Simulation summary

bare W(110) slab, F atom (bonded to W of the surface; one of 2 alike) of reacted SF6 (split into FS (on W) and 5 × F (on W)), adsorption density 0.88 nm⁻² by r2SCAN on r2SCAN+rVV10 geometries (remark: other products may be lower) → ground-state partial charge on F from Bader analysis -0.65 e, Bader charge of F with the core hole (hole charge included) -0.02 e, gain in QTAIM electron population of the adsorbate due to the core hole (exaggerates the charge transfer) 0.43
Si (elemental silicon) (Fd3̄m), interstitial molybdenum atom at a pure-edge Lomer dislocation, Burgers vector 1/2⟨110⟩, line along ⟨110⟩, glide plane (001), core structure: 5/7 ring, one defect per 15.4 Å of line by r²SCAN (remark: this method missed its lab check; the crystal between the cell's cores is strongly sheared) → E_b to the dislocation (q = 0, E_b > 0 attractive) 0.73 eV